According to TASK, AlGa₂N₂P [#44] ((100) in-plane biaxial strain of +1.5%) has a calculated lowest direct band-gap energy E_dir of 0.916 eV. At the vdW-DF2 level, ScN [P-6m2] (remark: doubtful: the gap is so narrow that the bands may be crossed or inverted) shows a calculated lowest direct band-gap energy E_dir of 0.020 eV. Measurements on ScN (rock-salt, Fm-3m) find a smallest direct gap of 2.1 eV. According to GLLB-SC, TiPtSi [F-43m] (+1% biaxial strain in the (001) plane) has a calculated lowest direct band-gap energy E_dir of 2.262 eV. According to DFT (r2SCAN), CaBiO2Cl [P21/m] has a calculated lowest direct band-gap energy E_dir of 4.293 eV. At the r2SCAN+SOC level, B1 lead telluride (+2.25% [110] uniaxial strain, lateral dimensions fixed) (remark: doubtful: the gap is so narrow that the bands may be crossed or inverted) shows a calculated lowest direct band-gap energy E_dir of 0.181 eV. Experimentally, unstrained PbTe (rocksalt, Fm-3m) has a smallest direct gap of 0.32 eV (300 K). At the DFT-LDA level, InGa6P7 [R3m] shows a calculated lowest direct band-gap energy E_dir of 1.074 eV. According to DFT (r2SCAN), indium niobate [#13] has a calculated lowest direct band-gap energy E_dir of 3.869 eV. According to HSE06@PBE, monoclinic ruthenium tetraphosphide has a calculated lowest direct band-gap energy E_dir of 1.488 eV. Experiment gives RuP4 (P21/c) a band gap of 0.38 eV (r, CdP4 type, powder, 300 to 500 K, thermal gap, twice the resistivity activation energy, resistivity vs temperature).